Calculated properties

Sr4Au2N in I4/mmm, (100) surface, 10.1 Å film; r²SCAN; calculated band-gap energy: 0.00 eV
tetragonal HfZr3NbN5 in I4mm, no. 107, fluorine substitutional on nitrogen (next to 4 Hf, 1 Nb and 1 Zr), substituted fraction x = 1/25; PBEsol (remark: doubtful); substitutional energy: 0.39 eV
rhombohedral Cs3Rb2CuBiSb in R3m, no. 160; HSE06; elastic Debye temperature θD: 108.9 K
L10 NbIr, yttrium substitutional on niobium, substituted fraction x = 1/16; HSE06 (remark: doubtful); substitutional energy: 0.71 eV